{"compound": "alpha-quartz SiO2", "system": "defect pair of hafnium incorporated on the silicon sublattice and arsenic incorporated on the silicon sublattice, charge 0, spin 1/2, about C1 symmetry, nucleus: O with 1 Si at 1.63 Å and 1 As at 1.75 Å, 1.75 Å from the atom with the most spin", "method": "r²SCAN on HSE06 geometries", "remark": "this charge is never the stable one", "¹⁷O quadrupolar coupling constant CQ [MHz]": -7.20, "site spin magnetisation (Voronoi-cell integration) [electrons]": 0.054}
{"compound": "In-Ga-Zn oxide (amorphous, 5:1:3 metal atomic ratio)", "system": "O atom (of a hydroxyl; neighbours In at 2.25 Å (which has 3 O), In at 2.27 Å (6 O), In at 2.34 Å (6 O); H at 0.986 Å; 0.99 Å from the defect) at interstitial H (charge -1; as a hydroxyl; nearest metals In at 2.3 Å, Zn at 2.5 Å, In at 2.5 Å, In at 2.7 Å and Zn at 3.0 Å)", "method": "LAK ΔSCF on r²SCAN geometries", "remark": "a learned potential made the glass; metals trap two of the electrons, and in HSE06 such forms are almost never as stable as charge +1; includes a lasting rearrangement of the glass; without the cell's charged background, about 0.2 eV higher per unit of positive charge", "O 1s core-level binding energy shift relative to the O average in the defect-free film [eV]": 1.21}
{"compound": "monoclinic ZrO2", "system": "defect pair of germanium incorporated on the zirconium sublattice and germanium incorporated on the zirconium sublattice, charge +1, spin 1/2, about Ci symmetry, nucleus: Zr with 7 O at 2.02 to 2.72 Å, 2.72 Å from the atom with the most spin, mean of 2 alike", "method": "DD-PBE0 on HSE06 geometries", "⁹¹Zr quadrupole coupling constant CQ [MHz]": -56.5, "site spin magnetisation (Voronoi-cell integration) [electrons]": -0.002}
{"compound": "H_i in a-In-Ga-Zn-O (In:Ga:Zn = 1:3:2)", "system": "model 1 (168 atoms/cell)", "method": "HSE06 + transition-state theory with r²SCAN prefactors", "remark": "a learned potential made the glass; the activation energy is too high, to judge by measurements", "log10 of the effective defect diffusivity in cm²/s at 100 °C, Fermi level at the conduction band minimum, including trapping at charge -1": -19.1, "log10 of the effective defect diffusivity in cm²/s at 200 °C, Fermi level at the conduction band minimum, including trapping at charge -1": -15.4}
{"compound": "non-crystalline In-Zn oxide of metal composition In:Zn = 5:1", "system": "O atom (bonded to 3 In and 1 Zn at 2.07 to 2.25 Å), defect-free quenched configuration #7", "method": "HSE06 on r²SCAN geometries", "remark": "such values missed their lab check; a learned potential made the glass", "¹⁷O QCC (C_Q) [MHz]": 1.60}
{"compound": "isolated system of one neutral chromium atom and one neutral yttrium atom", "system": "lowest-energy state found, zero impact parameter, as a function of c.m. collision energy", "method": "scalar-relativistic CCSD(T)", "remark": "not checked against measurements; less sure, as one determinant describes the pair poorly", "minimum internuclear distance at a collision energy of 3 eV [Å]": 1.697}
{"compound": "amorphous In-Ga oxide (In:Ga = 1:2)", "system": "O atom (bonded to 1 In and 2 Ga at 1.81 to 2.28 Å) (the lower in coupling of 2 such), defect-free, quenched sample 8", "method": "HSE06 on r²SCAN geometries", "remark": "such values missed their lab check; a learned potential made the glass", "¹⁷O QCC (C_Q) [MHz]": 4.95}
{"compound": "fluorinated (-111) facet of m-ZrO2 carrying 18.0 F per square nanometre", "system": "reaction Zr(CH3COO)2* + 2 F* → Zr vacancy + ZrF2(CH3COO)2(g) at a top Zr atom (originally bonded to 6 F; already out on the surface, 6.4 Å from its lattice site), on a reconstructed surface, cell area 1.33 nm²", "method": "r²SCAN+rVV10", "remark": "not checked against measurements; the surface has many rebuilt forms, and lower ones may exist; the surface is metastable, as it has a lower form", "desorption energy of the volatile etch product [eV]": 3.80}
{"compound": "GaF3(01-12) at its fivefold site", "system": "ligand transfer F* + AlH(CH3)2 → H* + AlF(CH3)2, which hands H to a top Ga atom (originally bonded to 5 F), in-plane supercell area: 2.01 nm2", "method": "r²SCAN+rVV10", "remark": "the saddle covers only a later part of the step; the saddle may be that of another motion", "r(H-Ga) at the TS, bond formed [Å]": 1.53, "r(Al-F) at the TS, bond formed [Å]": 2.62, "interatomic Al-H distance in the activated complex (bond cleaved by the reaction) [Å]": 3.29, "interatomic F-Ga distance in the activated complex (bond cleaved by the reaction) [Å]": 2.03, "lower bound on the imaginary frequency of the transition state [1/cm]": 53}
{"compound": "non-crystalline Ga-Zn oxide of metal composition Ga:Zn = 5:1", "system": "Ga atom (bonded to 4 O; 2.87 Å from the defect) at interstitial H (charge -1; as H on metal; nearest metals Ga at 1.6 Å, Zn at 2.2 Å, Zn at 2.8 Å, Ga at 2.9 Å and Ga at 3.0 Å)", "method": "HSE06 on r²SCAN geometries", "remark": "such values missed their lab check; a learned potential made the glass; usually not the lowest form at this charge", "C_Q (e²qQ/h) of ⁷¹Ga [MHz]": 25.8}
{"compound": "underdense amorphous InGaZnO4 of density 5.53 g/cm³", "system": "Ga atom (bonded to 5 O; 2.59 Å from the defect) at two interstitial H from a split H2 (charge 0; as one H on metal and a hydroxyl; the metals nearest to either H are Zn at 1.6 Å, Ga at 2.4 Å, Zn at 2.5 Å, Ga at 2.6 Å and Zn at 2.7 Å)", "method": "r2SCAN", "remark": "such values missed their lab check; a learned potential made the glass; the sign means little, as η is near 1", "C_Q (e²qQ/h) of ⁷¹Ga [MHz]": 15.5, "asymmetry parameter η of the electric field gradient tensor": 0.93}
{"compound": "SiO2 on 4H-SiC(1-100)", "system": "O vacancy (charge +2; 2.6 Å into the amorphous SiO2 from the interface; nearest its centre are Si at 2.0 Å, Si at 2.1 Å and O at 2.1 Å) in a stack", "method": "PBEsol on HSE06 geometries", "remark": "atoms' shifts narrowly missed their lab check; one small model of the interface", "initial-state contribution to the defect-induced O 1s binding-energy shift of an atom 2.8 Å from the defect's center [eV]": 1.06, "initial-state contribution to the defect-induced C 1s binding-energy shift of an atom 3.0 Å from the defect's center [eV]": 1.53, "initial-state contribution to the defect-induced O 1s binding-energy shift of an atom 3.0 Å from the defect's center [eV]": 2.35, "initial-state contribution to the defect-induced O 1s binding-energy shift of an atom 3.5 Å from the defect's center [eV]": 0.80, "initial-state contribution to the defect-induced Si 2p binding-energy shift of an atom 3.5 Å from the defect's center [eV]": 1.24, "initial-state contribution to the defect-induced C 1s binding-energy shift of an atom 3.5 Å from the defect's center [eV]": 0.89}